First-principles data

ZrSiCSn (Pmm2) was studied in PET-OMat-S (machine-learned potential), where its average volume per atom equals 18.8 Å³ per atom. Within PBEsol, B20 CoSi (P2_13) is found to have an average volume per atom of 10.5 Å³ per atom.